Calculated properties

Q: What does PBE0-D3(BJ)/SMD//B3LYP-D4 give for the breaking of the Ge-O bond in a cluster model of GeO2, Ge(OH)3-OGe(OH)3, on reaction with HF in the aqueous phase (A-type (associative) path, +1 explicit H2O, 1 M etchant) (remark: this method missed its lab check)?
A: The free energy of the pre-reaction complex with respect to the isolated reactants at 25 °C is 11.2 kJ mol⁻¹, the Gibbs free energy of the first transition state (Ge-F bond formation and H transfer) relative to the separated reactants at 25 °C is 37.5 kJ mol⁻¹, the Gibbs free energy of the first intermediate (adduct) relative to the separated reactants at 25 °C is 25.5 kJ mol⁻¹, the Gibbs energy ΔG of the 2nd intermediate (addition complex) relative to the infinitely separated reactants at 25 °C is 10.9 kJ mol⁻¹, the ΔG(TS3, 2 H transfers) vs. separated reactants at 25 °C is 35.3 kJ mol⁻¹ and the Gibbs energy ΔG at 25 °C of the third intermediate (an adduct) referenced to infinitely separated reactants is 16.3 kJ mol⁻¹.